Simulation summary

| Compound | Space group | System | Method | Result | lab value |
|---|---|---|---|---|---|
| CaSrAgGa | F-43m | - | MS2 | mean density of states in a window of roughly ±0.2 eV centred on E_F 0.720 states/eV per atom; average electron speed at the Fermi level 5.544 10⁵ m/s | - |
| BaInZn2Ge | Imm2 | - | HSEsol | V/N 22.8 A^3/atom | - |
| AlBNP | P3m1 | - | PBEsol | V/N 11.4 A^3/atom | - |
| Ga2AlN2P | P3m1 | (11-20)-plane biaxial strain: +1% | PBEsol | λ_e-ph 0.243; electronic MFP λ_e (T = 300 K) 17.57 nm | - |
| ZnSe | R3m | - | HSE06 | calculated bandgap energy 2.47 eV | ZnSe (F-43m): band gap = 2.8 eV (bulk) |
| CaN6 | Fddd | - | PBEsol | static ε_r 7.6 | - |
| Pt2Rh3Al5 | P4/mmm | - | PBEsol | V/N 13.6 A^3/atom | - |
| Sc3Ga2Al2N7 | R-3m | - | HSE06 | calculated direct band gap 2.174 eV | - |